{"compound": "adsorbed C atom on Al3Sc(111) with mixed Al–Sc termination", "method": "rev-vdW-DF2", "remark": "an adsorbed atom has sunk below the surface", "minimum adsorbate–surface C–Al distance [Å]": 2.06, "minimum adsorbate–surface C–Sc distance [Å]": 2.13}
{"compound": "CH3 adsorbed on Al-terminated θ-CuAl2(001)", "method": "rev-vdW-DF2", "minimum adsorbate–surface C–Al distance [Å]": 2.00, "r(C–H) within the adsorbate [Å]": 1.10}
{"compound": "C2 adsorbed on the (110) facet of Al3Ti with Al as the terminating layer", "method": "rev-vdW-DF2", "minimum adsorbate–surface C–Al distance [Å]": 2.04, "minimum adsorbate–surface C–Ti distance [Å]": 2.15, "intra-adsorbate C–C bond length [Å]": 1.40}
{"compound": "C2H2 adsorbed on Al/Ni-terminated NiAl(110) precovered with 12.8 Al per nm²", "system": "0.94 nm² cell", "method": "rev-vdW-DF2", "minimum adsorbate–surface C–Al distance [Å]": 1.99, "r(C–H) within the adsorbate [Å]": 1.10, "intra-adsorbate C–C bond length [Å]": 1.46}
{"compound": "C2 adsorbed on Al-terminated Al3Ta(110)", "method": "rev-vdW-DF2", "minimum adsorbate–surface C–Al distance [Å]": 2.05, "minimum adsorbate–surface C–Ta distance [Å]": 2.34, "intra-adsorbate C–C bond length [Å]": 1.39}
{"compound": "Al(C2H5)2(acac) adsorbed on Al-terminated RuAl(100)", "system": "acac: acetylacetonate", "method": "rev-vdW-DF2", "minimum adsorbate–surface C–Al distance [Å]": 2.17, "minimum adsorbate–surface O–Al distance [Å]": 1.92, "r(Al–C) within the adsorbate [Å]": 1.99, "longest C–C bond in the adsorbed species [Å]": 1.54, "d_max(Al-O) within the adsorbate [Å]": 1.90, "d_max(C-O) within the adsorbate [Å]": 1.49}
{"compound": "CH3C(C)CH3 adsorbed on Al-terminated γ-TiAl(110)", "method": "rev-vdW-DF2", "minimum adsorbate–surface C–Al distance [Å]": 2.08, "minimum adsorbate–surface C–Ti distance [Å]": 2.14, "longest C–C bond in the adsorbed species [Å]": 1.52}
{"compound": "CO/α-Al2O3(0001) adsorption system, bare surface", "system": "non-dissociative adsorption, θ = 0.73 nm⁻²", "method": "r2SCAN+rVV10", "shortest C-Al bond length between adsorbate and surface [Å]": 2.15, "maximum adsorption-induced C–O bond length change [Å]": -0.007}